Calculated properties

Calculations on Y₃MgZnGa in Cm with LDA yield a near-Fermi-level density of states (DOS, window half-width ≈ 0.4 eV) of 0.788 states/eV per atom. Calculations on the point defect Co_Ge× in Co₃Ga₃Ge in R3̄m (28-atom supercell) with PBEsol yield a near-Fermi-level density of states (DOS, window half-width ≈ 0.4 eV) of 0.707 states/eV per atom, a spin polarisation in the vicinity of the Fermi level of -19.02 %, a total spin moment ms of the cell of 5.157 μB and a maximum site-projected spin moment of 1.284 μB. Calculations on LaZr4Se8 in R-3m with r²SCAN yield a near-Fermi-level density of states (DOS, window half-width ≈ 0.4 eV) of 0.427 states/eV per atom. With HSE06, we obtain for the point defect V_Ge× (next to 6 Pt and 2 Si) in Pt₇PdGe₂Si₆ in Pm (32-atom supercell) a near-Fermi-level density of states (DOS, window half-width ≈ 0.4 eV) of 0.201 states/eV per atom. With r2SCAN+SOC, we obtain for the point defect Ta_Nb in CaNb₂Ir₂ in I4/mmm (on 1 of 10 sublattice sites) a near-Fermi-level density of states (DOS, window half-width ≈ 0.4 eV) of 0.494 states/eV per atom. Calculations on Ta2Cr2MoFe in C2/m with LDA yield a near-Fermi-level density of states (DOS, window half-width ≈ 0.4 eV) of 1.240 states/eV per atom, a spin polarisation in the vicinity of the Fermi level of 5.63 % and a maximum site-projected spin moment of 0.988 μB. With PBEsol, we obtain for the point defect Ga_B in TaAlB in C2/c (on 1 of 10 sublattice sites) a near-Fermi-level density of states (DOS, window half-width ≈ 0.4 eV) of 0.361 states/eV per atom. With LDA, we obtain for Ge7C in R3m (under -1.6% of biaxial strain in the (111) plane) a near-Fermi-level density of states (DOS, window half-width ≈ 0.4 eV) of 0.102 states/eV per atom. Calculations on the point defect Fᵢ× in ZnIn₅Te₈ in C2 (28-atom supercell) with BEEF-vdW yield a near-Fermi-level density of states (DOS, window half-width ≈ 0.4 eV) of 0.290 states/eV per atom. Calculations on N substituting for C (site 6 of 7) in Hf2Ta3Nb2C7 in I4mm (14.3% N) with r²SCAN yield a near-Fermi-level density of states (DOS, window half-width ≈ 0.4 eV) of 0.285 states/eV per atom. Calculations on the point defect Al_Si (9-fold site) in LaPd₆Si₄ in P6̄m2 (on 1 of 12 sublattice sites) with sX-LDA yield a near-Fermi-level density of states (DOS, window half-width ≈ 0.4 eV) of 0.387 states/eV per atom. With r²SCAN, we obtain for the point defect Y_Eu in EuMg₂Sb₂ in P3̄m1 (on 1 of 6 sublattice sites) a near-Fermi-level density of states (DOS, window half-width ≈ 0.4 eV) of 0.394 states/eV per atom, a spin polarisation in the vicinity of the Fermi level of 71.65 %, a total spin moment ms of the cell of 35.47 μB and a maximum site-projected spin moment of 6.942 μB. With LDA, we obtain for the point defect Al_Nb in cubic Laves phase NbCr₂ (on 1 of 8 sublattice sites) a near-Fermi-level density of states (DOS, window half-width ≈ 0.4 eV) of 0.943 states/eV per atom. Calculations on PtAuGa₂ in P3̄m1 with LDA yield a near-Fermi-level density of states (DOS, window half-width ≈ 0.4 eV) of 0.365 states/eV per atom. With HSE06, we obtain for the point defect W_Cu in infinite-layer CaCuO₂ (on 1 of 8 sublattice sites) a near-Fermi-level density of states (DOS, window half-width ≈ 0.4 eV) of 0.127 states/eV per atom. With r2SCAN-L, we obtain for PtPd₁₂In₃ in P4/mmm a near-Fermi-level density of states (DOS, window half-width ≈ 0.4 eV) of 0.935 states/eV per atom.